Computed values

r2SCAN run on amorphous InGaZnO4 of low density (5.24 g/cm³), O atom (bonded to 1 In, 1 Ga and 1 Zn; 2.47 Å from the defect) at interstitial H (charge +1; as a hydroxyl; nearest metals Ga at 2.3 Å, Zn at 2.6 Å, In at 2.6 Å, Zn at 3.1 Å and Zn at 3.4 Å) (remark: not checked against measurements; a learned potential made the glass; without the cell's charged background, about 0.2 eV higher per unit of positive charge; with the core hole its sign may differ) finished: initial-state oxygen 1s core-electron binding energy minus its mean value in the film without defects = -0.06 eV, O 1s BE shift (initial state only, same atom, defective minus pristine) = 0.29 eV